compound	space group	case	functional	remark	result
elemental silicon	-	nearest-neighbor S_Si–Pt_Si pair, total magnetization (μB): 1 for q = -1, 0 for q = -2, metastable minimum for q = -1	HSE06 + one-dimensional multiphonon theory	it has rearranged away from the named sites; one charge is never the lowest (negative U); other routes probably dominate; such values missed their lab check badly, and real capture can be far faster	electron capture cross section by direct multiphonon emission at room temperature for the defect in charge state -1 7.1e-24 cm²; electron capture cross section by direct multiphonon emission at 450 K for the defect in charge state -1 1.3e-21 cm²; direct multiphonon electron capture coefficient at room temperature for the defect in charge state -1 1.5e-16 cm³/s; E_a of the electron capture cross section around 300 K, defect initially in charge state -1 0.38 eV
hydroxylated (0001) slab of wurtzite ZnO (bridging OH: 5.6 nm⁻²)	-	N atom (in H8NSi3; bonded to 3 Si, and to Zn of the surface) of reacted trisilylamine (split into H8NSi3 (on O and Zn) and H (on Zn)), surface coverage 0.92 nm⁻²	HSE06 ΔSCF on r2SCAN+rVV10 geometries	not checked against measurements; the slab has an unscreened polarization field; other products may be lower	ΔBE(N 1s) vs. gas-phase SiH3(NSi2H6) (reference N bonded to 3 Si) -2.66 eV
bare Ir(111)	-	ordered monolayer of the alkyne C20H38 (R-C≡CH → RCC* + ½ H2, R = octadecyl), 5.24 molecules per nm², 1 per cell	BEEF-vdW on rev-vdW-DF2 geometries	this kind of calculation missed its lab check; such changes were mostly too negative	work function change upon coating -2.47 eV
boron-doped amorphous silica (4 B per 15 Si, Si30B8O72 supercell)	-	reaction B-O + HCl → B-Cl + H-O of one molecule with one B-O bond, single representative site, bond length 1.37 Å, bond angle 131° at the leaving O, nearest neighbors 3 O for the attacked B and 1 B and 1 Si for the leaving O	r2SCAN+rVV10	this method missed its lab check on reaction energies; the glass is a bond-switching model	energy of the product minus that of the free molecule plus the empty glass 0.49 eV
amorphous Si3N4 with 4.3 NH2 and 4.3 NH per nm²	-	etch step (*N)2SiF2 + HF(g) → (*N)SiF3 + *NH (HF breaking the Si-N back bond; once the site has reacted with 1 HF), at the Si that starts bonded to F at 1.59, F at 1.60, N at 1.72 and N at 1.73 Å, whose 1.72 Å bond breaks, 1.16 nm² cell	HSE06-D3(BJ)//r2SCAN+rVV10	one patch of a glass that a learned potential made; one site of one small amorphous model; the surface is metastable, as it has a lower form	theoretical E_gap (thin slab, incl. surface states, before reaction) 4.62 eV; E_HOMO (slab, before reaction, vs. vacuum) -5.64 eV; lowest unoccupied level of the slab relative to the vacuum level before reaction -1.02 eV; theoretical thin-slab band gap including surface states at the transition state 4.80 eV
interfacial N dangling bond backed by two Al and one Ga, with F added, in Si3N4 on the polar faces of Al0.25Ga0.75N	-	Si3N4/Al0.25Ga0.75N interface 2, nitrogen-polar (000-1) orientation of the Al0.25Ga0.75N, 1.0 Å into the Al0.25Ga0.75N	r2SCAN meta-GGA	one site in one model; the site was built around H, so may be tight; a lower structure may be missing; a nearby site is lower; a lower state of another sort isn't counted; not checked against measurements	binding energy of F relative to a free F atom (positive if bound), charge state 0 before and after binding 2.77 eV; binding energy relative to an isolated F atom (positive if bound) with the Fermi level at the valence band maximum of Al0.25Ga0.75N 2.77 eV
AlN (P63mc) with Sn on 2.78% of the Al sites (1.3×10²¹ cm⁻³)	-	periodic array of neutral dopants, at the undoped r2SCAN lattice, no spin-orbit coupling	LAK on r2SCAN geometries	not checked against measurements; one dopant per cell can't show mixed charge states	number of free carriers per dopant atom in the host bands 0.00
α-cristobalite SiO2(101) with 4.9 single silanols per nm²	-	etch step (*O)3SiF + Cl2(g) → (*O)2SiClF + *OCl (Cl2 breaking the Si-O back bond), 1.63 nm² cell	transition-state theory on rev-vdW-DF2//r2SCAN+rVV10	r2SCAN+rVV10 missed its lab check on barriers; a lower path may exist	base-10 logarithm of the reaction rate in s⁻¹ per unoccupied site, starting from the gaseous reactant at 1 Torr and 25 °C -46.3; base-10 logarithm of the reaction rate in s⁻¹ per unoccupied site, starting from the gaseous reactant at 1 Torr and 250 °C -25.3; base-10 logarithm of the reaction rate in s⁻¹ per unoccupied site, starting from the gaseous reactant at 1 Torr and 600 °C -14.0; log₁₀ of the surface reaction rate constant k (s⁻¹) from the adsorbed state at 25 °C -41.8; log₁₀ of the surface reaction rate constant k (s⁻¹) from the adsorbed state at 250 °C -18.6; log₁₀ of the surface reaction rate constant k (s⁻¹) from the adsorbed state at 600 °C -6.2
TiN(100) with 3 Cl substituted for each N at 2.8 per nm², from the bare surface	-	recoil ejection of TiCl2 from the surface, single trajectory, E_recoil = 11.29 eV, TiCl2 with its bridging ligands kicked collectively along the outward normal, 3 Ti–N + 5 Cl–Ti bonds to the surface, Ti depth 2.69 Å below the top atom, cell area 0.71 nm², 0 K	r2SCAN molecular dynamics	-	normal component of the TiCl2 kinetic energy after 13.69 fs 9.38 eV; normal component of the TiCl2 kinetic energy after 27.9 fs 6.95 eV; normal component of the TiCl2 kinetic energy after 43.75 fs 4.99 eV; normal component of the TiCl2 kinetic energy after 60.03 fs 3.72 eV; normal component of the TiCl2 kinetic energy after 84.21 fs 2.80 eV; normal component of the TiCl2 kinetic energy after 108.21 fs 2.46 eV
InGaZnO4 (amorphous, surface OH: 6.9 nm⁻²)	-	band of the O-H stretch of hydrogen-bonded OH bonded to Ga and In (one mode per cell) at the reacting site after the step O-H* + O-MoO2Cl* → (O)2MoO2* + HCl (earlier: MoO2Cl2 binds at O-H and loses Cl as HCl), 1.2 nm² surface cell	r2SCAN+rVV10	such values missed their lab check in r2SCAN+rVV10; one small patch, and a learned potential made the glass; the product may have lower forms	harmonic frequency ω 3470 cm⁻¹; harmonic band position after H → D exchange 2527 cm⁻¹
fluorinated monoclinic HfO2(001), with 7.6 bridging F per nm²	-	surface Hf atom (bonded to 2 F and 3 O, and to 2 F of the adsorbate; 0.8 Å below the adsorbate-free surface's top heavy atom) beside reacted F2 (split into 2 × F (on Hf)), coverage 0.95 per nm²	HSE06 ΔSCF on r2SCAN+rVV10 geometries	its lab check passed, but had no case like this; one of several forms of this termination; the surface is metastable, as it has a lower form; other products may be lower; less sure for a transition metal in a compound	Hf 4f7/2 relative binding energy (substrate line set to zero) 0.82 eV
the reaction MoO2Br2* → MoO2Br* + Br* on Mo(110) precovered with 14.3 Al per nm²	-	1.12 nm² cell	RPBE//rev-vdW-DF2	an adsorbed state may be short-lived; it may split as it lands	intrinsic activation energy of the surface step, from the adsorbed reactant 0.22 eV
transition state for the gas-phase ligand-exchange reaction WBr5 + BCl3 → WBr4Cl + BBrCl2	-	multiplicity 2, step 2 of 2	ωB97X-D3(BJ)	-	W-Br internuclear distance for the bond broken in going from reactants to products 2.77 angstrom; Mayer bond order of the W–Br bond broken in the reaction 0.39; B-Cl internuclear distance for the bond broken in going from reactants to products 2.63 angstrom; Mayer bond order of the B–Cl bond broken in the reaction 0.20; r_W–Cl (bond formed during the reaction) 2.36 angstrom; Mayer bond order for the tungsten–chlorine bond established in the course of the reaction 0.91
reaction iPr-dad* → 2 CH3CH(CH3)NCH* on Al-terminated NiAl(100)	-	iPr-dad: 1,4-diisopropyl-1,4-diazabutadiene	r2SCAN+rVV10//rev-vdW-DF2	not checked against measurements	reaction energy at infinite separation of the adsorbed species -0.91 eV
the reaction CH3N(CH2)CH2CH(CH3)O* → CH3NCH2CH(CH3)O* + CH2* on Al/Cu-terminated θ-CuAl2(101)	-	-	harmonic transition-state theory on RPBE//rev-vdW-DF2	-	log10 k_b (s⁻¹ per site, unit coverages) at 300 °C 0.3
HfZrO4	Pc	La on Zr's site next to Ti on Hf's site, polar orthorhombic phase, Hf and Zr in alternate (001) planes, charge 0, spin 1/2, about C1 symmetry, nucleus: O with 1 O at 2.13 Å, 1 Hf at 2.14 Å, 2 Zr at 2.17 to 2.22 Å and 1 Ti at 2.59 Å, with the most spin	HSE06 hybrid DFT	a lower, rearranged state exists	isotropic ¹⁷O hyperfine constant A_iso -68.1 MHz; anisotropic part b of the ¹⁷O hyperfine interaction (A∥ = a_iso + 2b) -86.6 MHz; ¹⁷O NQCC -8.40 MHz; EFG asymmetry parameter η 0.16; Voronoi spin population of the atom 0.533 electrons; atomic s spin population ρ_s (PAW sphere) 0.012 electrons